Calculated properties

Compound & Symmetry & Case & expt. & Theory & Remark & Result \\
\hline
TiCrAlC & P-6m2 & - & - & PBEsol & - & N(E) within ~0.4 eV of E_F 0.693 states/eV per atom \\
anatase (titania) & - & (101) facet, slab thickness = 7.0 Å & bulk TiO2 (anatase, I41/amd): band gap 3.21 eV & HSE12s & - & calculated energy band gap 4.8 eV \\
trigonal Al₃Mn₈Hf & P3m1, trigonal & neutral Hf_Al (next to 3 Al, 1 Hf and 12 Mn), 36-atom simulation cell, with respect to the elemental phases & - & r2SCAN+rVV10 & doubtful: it includes the strain energy of another functional's geometry & formation energy E_f -0.6 eV \\
Hf2TlC & P63/mmc & Sn substituting for Tl, 1 in 8 & - & HSE06 & - & N(E) within ~0.4 eV of E_F 0.195 states/eV per atom \\
hexagonal barium silicide(101̄1) surface & P6/mmm, hexagonal & slab thickness = 17.3 Å & - & LDA & doubtful: it includes the strain energy of another functional's geometry & surface formation energy 0.5 J/m2 \\
cubic Mo₂NbTi & Fm3̄m, cubic & neutral V_Nb, 32-atom simulation cell, with respect to the elemental phases & - & SG4 & doubtful: it includes the strain energy of another functional's geometry & formation energy E_f 4.3 eV \\
Fe2AlGe & Pm-3m & As substituting for Ge (site 1 of 2), 1 in 8 & - & r2SCAN & - & N(E) within ~0.4 eV of E_F 0.797 states/eV per atom \\
Pt2ZnGe2 & P-3m1 & (0001) surface, 10.3 Å film & - & HSE06 & - & calculated energy band gap 0.0 eV \\